DFT (r2SCAN) run on Os1 Sb1 Se1 in P2_1/c finished: shear modulus G = 98.2 GPa, Young's modulus of elasticity = 241 GPa, Poisson's ratio (μ) = 0.23, D_calc = 10.7 g cm⁻³, bulk modulus of elasticity = 146 GPa, universal elastic anisotropy index = 0.31 [measured: density 10.89 g/cm³ (arsenopyrite type, 298 K, X-ray density)]
DFT (r2SCAN) run on strontium chlorapatite (Sr5(PO4)3Cl) finished: shear modulus G = 42.1 GPa, Young's modulus of elasticity = 107 GPa, Poisson's ratio (μ) = 0.27, D_calc = 4.13 g cm⁻³, bulk modulus of elasticity = 74.4 GPa, universal elastic anisotropy index = 0.08
DFT (r2SCAN) run on CmO2 in Fm-3m finished: shear modulus G = 51.2 GPa, Young's modulus of elasticity = 139 GPa, Poisson's ratio (μ) = 0.36, D_calc = 11.6 g cm⁻³, bulk modulus of elasticity = 166 GPa, universal elastic anisotropy index = 1.5
DFT (r2SCAN) run on Ag2 F8 Pt1 in C2/m finished: shear modulus G = 13.2 GPa, Young's modulus of elasticity = 36.0 GPa, Poisson's ratio (μ) = 0.37, D_calc = 6.19 g cm⁻³, bulk modulus of elasticity = 38.8 GPa, universal elastic anisotropy index = 5.0
DFT (r2SCAN) run on tetragonal molybdenum disilicide finished: shear modulus G = 196 GPa, Young's modulus of elasticity = 454 GPa, Poisson's ratio (μ) = 0.16, D_calc = 6.30 g cm⁻³, bulk modulus of elasticity = 219 GPa, universal elastic anisotropy index = 0.10 [measured: shear modulus 164.8 GPa (tetragonal, about 95% dense, 5.991 g/cc), Young's modulus 407 GPa, Poisson's ratio 0.165 (tetragonal), density 6.25 g/cm³ (tetragonal), bulk modulus 191.8 GPa (tetragonal, about 95% dense, 5.991 g/cc)]
DFT (r2SCAN) run on La2 O1 Se2 in Ibam finished: shear modulus G = 28.9 GPa, Young's modulus of elasticity = 76.7 GPa, Poisson's ratio (μ) = 0.33, D_calc = 6.12 g cm⁻³, bulk modulus of elasticity = 71.4 GPa, universal elastic anisotropy index = 1.0
DFT (r2SCAN) run on BiAu3O6 in C2/m finished: shear modulus G = 33.4 GPa, Young's modulus of elasticity = 90.6 GPa, Poisson's ratio (μ) = 0.36, D_calc = 10.2 g cm⁻³, bulk modulus of elasticity = 95.9 GPa, universal elastic anisotropy index = 3.9
r2SCAN+U run on CaCu3Mn3RuO12 in R-3 finished: shear modulus G = 104 GPa, Young's modulus of elasticity = 267 GPa, Poisson's ratio (μ) = 0.28, D_calc = 5.90 g cm⁻³, bulk modulus of elasticity = 202 GPa, universal elastic anisotropy index = 0.02
DFT (r2SCAN) run on Cu1 Eu1 Sn2 in Cmcm finished: shear modulus G = 31.2 GPa, Young's modulus of elasticity = 79.8 GPa, Poisson's ratio (μ) = 0.28, D_calc = 7.70 g cm⁻³, bulk modulus of elasticity = 58.8 GPa, universal elastic anisotropy index = 0.31
DFT (r2SCAN) run on Mg8 Pd1 Zn2 in C2/m finished: shear modulus G = 29.7 GPa, Young's modulus of elasticity = 74.5 GPa, Poisson's ratio (μ) = 0.25, D_calc = 3.36 g cm⁻³, bulk modulus of elasticity = 49.9 GPa, universal elastic anisotropy index = 0.78
DFT (r2SCAN) run on Cs2 H6 Li1 Rh1 in P-3m1 finished: shear modulus G = 10.2 GPa, Young's modulus of elasticity = 25.6 GPa, Poisson's ratio (μ) = 0.26, D_calc = 3.79 g cm⁻³, bulk modulus of elasticity = 17.6 GPa, universal elastic anisotropy index = 2.3
DFT (r2SCAN) run on Ba3Pd4Sn4 in Immm finished: shear modulus G = 18.3 GPa, Young's modulus of elasticity = 49.8 GPa, Poisson's ratio (μ) = 0.36, D_calc = 7.18 g cm⁻³, bulk modulus of elasticity = 58.0 GPa, universal elastic anisotropy index = 0.95
DFT (r2SCAN) run on Hf3 Si1 in I4/mmm finished: shear modulus G = 51.5 GPa, Young's modulus of elasticity = 136 GPa, Poisson's ratio (μ) = 0.32, D_calc = 12 g cm⁻³, bulk modulus of elasticity = 123 GPa, universal elastic anisotropy index = 7.7
DFT (r2SCAN) run on ordered Hf0.5Ti0.5Al2 in F-43m finished: shear modulus G = 105 GPa, Young's modulus of elasticity = 246 GPa, Poisson's ratio (μ) = 0.17, D_calc = 5.61 g cm⁻³, bulk modulus of elasticity = 124 GPa, universal elastic anisotropy index = 0.02
DFT (r2SCAN) run on La2Ga2Al in C2/m finished: shear modulus G = 29.5 GPa, Young's modulus of elasticity = 75.5 GPa, Poisson's ratio (μ) = 0.28, D_calc = 5.85 g cm⁻³, bulk modulus of elasticity = 55.6 GPa, universal elastic anisotropy index = 3.2
DFT (r2SCAN) run on C2 Ge1 Ti4 in Cmcm finished: shear modulus G = 118 GPa, Young's modulus of elasticity = 292 GPa, Poisson's ratio (μ) = 0.24, D_calc = 5.30 g cm⁻³, bulk modulus of elasticity = 186 GPa, universal elastic anisotropy index = 0.35
DFT (r2SCAN) run on La4 Mg3 Sc1 in P4/mmm finished: shear modulus G = 21.0 GPa, Young's modulus of elasticity = 52.4 GPa, Poisson's ratio (μ) = 0.25, D_calc = 4.44 g cm⁻³, bulk modulus of elasticity = 34.7 GPa, universal elastic anisotropy index = 2.4
DFT (r2SCAN) run on Pd3 Ti2 in Cmcm finished: shear modulus G = 42.4 GPa, Young's modulus of elasticity = 117 GPa, Poisson's ratio (μ) = 0.39, D_calc = 8.94 g cm⁻³, bulk modulus of elasticity = 170 GPa, universal elastic anisotropy index = 2.5
DFT (r2SCAN) run on Ba2 Ge1 In1 Pt6 in C2/m finished: shear modulus G = 32.9 GPa, Young's modulus of elasticity = 88.5 GPa, Poisson's ratio (μ) = 0.34, D_calc = 11.8 g cm⁻³, bulk modulus of elasticity = 93.1 GPa, universal elastic anisotropy index = 0.25
DFT (r2SCAN) run on delta′-Ti2N in I41/amd finished: shear modulus G = 115 GPa, Young's modulus of elasticity = 287 GPa, Poisson's ratio (μ) = 0.25, D_calc = 4.83 g cm⁻³, bulk modulus of elasticity = 191 GPa, universal elastic anisotropy index = 0.27 [measured: Ti2N (P42/mnm): density 4.913 g/cm³ (X-ray density)]
DFT (r2SCAN) run on Cr1 Se1 Te3 V2 in Cm finished: shear modulus G = 36.2 GPa, Young's modulus of elasticity = 90.7 GPa, Poisson's ratio (μ) = 0.25, D_calc = 6.22 g cm⁻³, bulk modulus of elasticity = 60.5 GPa, universal elastic anisotropy index = 0.44
DFT (r2SCAN) run on Ag5 Hg1 O6 Sb1 in P-31c finished: shear modulus G = 20.3 GPa, Young's modulus of elasticity = 57.5 GPa, Poisson's ratio (μ) = 0.42, D_calc = 8.44 g cm⁻³, bulk modulus of elasticity = 114 GPa, universal elastic anisotropy index = 2.5
DFT (r2SCAN) run on Mg2RuSi in P63/mmc finished: shear modulus G = 52.0 GPa, Young's modulus of elasticity = 133 GPa, Poisson's ratio (μ) = 0.27, D_calc = 4.38 g cm⁻³, bulk modulus of elasticity = 88.2 GPa, universal elastic anisotropy index = 0.63
r2SCAN+rVV10 run on Ba1 Mn1 Sb2 in I4/mmm finished: shear modulus G = 30.1 GPa, Young's modulus of elasticity = 73.0 GPa, Poisson's ratio (μ) = 0.21, D_calc = 5.96 g cm⁻³, bulk modulus of elasticity = 42.1 GPa, universal elastic anisotropy index = 0.22
DFT (r2SCAN) run on B4 Os5 Sc2 in Pbam finished: shear modulus G = 161 GPa, Young's modulus of elasticity = 408 GPa, Poisson's ratio (μ) = 0.27, D_calc = 13.9 g cm⁻³, bulk modulus of elasticity = 294 GPa, universal elastic anisotropy index = 0.06
DFT (r2SCAN) run on WAlSi in P3212 finished: shear modulus G = 139 GPa, Young's modulus of elasticity = 341 GPa, Poisson's ratio (μ) = 0.22, D_calc = 9.34 g cm⁻³, bulk modulus of elasticity = 205 GPa, universal elastic anisotropy index = 0.22
r2SCAN+U run on manganese dioxide in Fd-3m finished: shear modulus G = 75.6 GPa, Young's modulus of elasticity = 185 GPa, Poisson's ratio (μ) = 0.23, D_calc = 4.40 g cm⁻³, bulk modulus of elasticity = 112 GPa, universal elastic anisotropy index = 0.36 [measured: MnO2 (pyrolusite (beta, rutile type), P42/mnm): density 5 g/cm³ (approximate value); MnO2 (pyrolusite, P42/mnm): bulk modulus 260 GPa (isothermal)]
DFT (r2SCAN) run on Hf1 Mn6 Si6 in P6/mmm finished: shear modulus G = 133 GPa, Young's modulus of elasticity = 320 GPa, Poisson's ratio (μ) = 0.20, D_calc = 6.71 g cm⁻³, bulk modulus of elasticity = 177 GPa, universal elastic anisotropy index = 0.12
r2SCAN+rVV10 run on Ni2 Se1 Te2 V1 in P2_1/m finished: shear modulus G = 18.1 GPa, Young's modulus of elasticity = 45.7 GPa, Poisson's ratio (μ) = 0.26, D_calc = 6.52 g cm⁻³, bulk modulus of elasticity = 26.3 GPa, universal elastic anisotropy index = 3.7
DFT (r2SCAN) run on thorium oxysulfide in P4/nmm finished: shear modulus G = 68.3 GPa, Young's modulus of elasticity = 177 GPa, Poisson's ratio (μ) = 0.29, D_calc = 8.68 g cm⁻³, bulk modulus of elasticity = 143 GPa, universal elastic anisotropy index = 0.16 [measured: density 8.78 g/cm³ (tetragonal), bulk modulus 201 GPa]
r2SCAN+rVV10 run on CuAl5Te8 in C2 finished: shear modulus G = 22.6 GPa, Young's modulus of elasticity = 56.5 GPa, Poisson's ratio (μ) = 0.25, D_calc = 4.80 g cm⁻³, bulk modulus of elasticity = 37.9 GPa, universal elastic anisotropy index = 0.75
DFT (r2SCAN) run on Ni1 Zn4 in I4/m finished: shear modulus G = 49.9 GPa, Young's modulus of elasticity = 132 GPa, Poisson's ratio (μ) = 0.32, D_calc = 8.28 g cm⁻³, bulk modulus of elasticity = 124 GPa, universal elastic anisotropy index = 1.9